DFT results

Fe2As [P-62m, hexagonal] was studied in DFT-PBE, where its crystal density equals 8.23 g/cm3, its cohesive energy equals 4.32 eV/atom and its total DOS at the Fermi energy equals 0.92 per eV per atom.

Within hybrid DFT (HSE06), LiMnCrF6 [P42nm] is found to have a formation enthalpy of -3.03 eV/atom.

KOH·5H2O [P1, triclinic] was studied in r2SCAN+rVV10, where its net magnetic moment μ equals 0.00 μB/atom.

YAuSn [P63mc] was studied in r2SCAN+rVV10, where its formation enthalpy equals -0.93 eV/atom.

Within hybrid DFT (HSE06), Nb3SeBr7 [P3m1, trigonal] is found to have a calculated band-gap energy of 1.55 eV.

Within DFT (r2SCAN), Na2Fe(SO4)F2 [C2/c, monoclinic] is found to have a volume per atom of 12.1 Å³/atom.

Within DFT (r2SCAN), TaW2Ni2C3 [I4/mmm, tetragonal] is found to have a calculated band-gap energy of 0.00 eV.

Within hybrid DFT (HSE06), Na2Li3(N3)5 [C2/m, monoclinic] is found to have a calculated band-gap energy of 5.08 eV.